First-principles data

hydroxylated (101) face of α-cristobalite SiO₂ with 4.9 OH nm⁻² present as single silanols, band of the antisymmetric Hf-N stretch of N bonded to two C and Hf (mixed with the rock of CH3 bonded to N; symmetric N-C stretch of CH3 bonded to N; one mode per cell) at the reacting site after the step Ge-O-H* + Hf(NMe2)4 → Ge-O-Hf(NMe2)3* + HNMe2 (earlier: GeCl4 binds at O-H and loses Cl as HCl, then H2O replaces the grafted group's Cl with OH, releasing HCl (three times)), 1.6 nm² cell
functional: r2SCAN+rVV10
remark: not checked against measurements; the product may have lower forms
IIR per cell (E ⊥ surface): 1.4 km/mol

bare amorphous InGaZnO₄, band of the umbrella of CH3 bonded to Al (the higher in wavenumber of 2 such; one mode per cell) at the reacting site before the step AlMe2* → AlMe* + Me* (earlier: AlMe3 monomer dissociates at its bond to Me), 1.2 nm² cell
functional: PBEsol
remark: not checked against measurements; one small patch, and a learned potential made the glass; rough, from few k-points
in-plane infrared intensity Ix + Iy per cell: 2.1 km/mol

β-Si₃N₄(0001) with NH₂ and NH coverages of 6.0 and 6.0 nm⁻², band of the bend of NH bonded to two Si (the lower in wavenumber of 2 such; one mode per cell) at the reacting site after the step N-H* + N-Hf(NH2)3* → (N)2Hf(NH2)2* + NH3 (earlier: HfCl4 binds at N-H and loses Cl as HCl, then NH3 replaces the grafted group's Cl with NH2, releasing HCl (three times)), 1.5 nm² cell
functional: PBEsol
remark: not checked against measurements; the product may have lower forms; less sure, as it couples to atoms that were held; rough, from few k-points
in-plane infrared intensity Ix + Iy per cell: 130 km/mol

Si(001)-(2×1) slab with the remaining surface sites passivated by hydrogen, band of the C-Si stretch of SiH2 bonded to C and Cl (mixed with the Si-C stretch of C bonded to four Si; one mode per cell) at the reacting site after the step SiH2Cl2(g) → SiH2Cl* + Cl* (at the two atoms of one dimer (bare Si and bare C)), 2.4 nm² cell
functional: PBEsol
remark: not checked against measurements; the product may have lower forms; rough, from few k-points
in-plane infrared intensity Ix + Iy per cell: 570 km/mol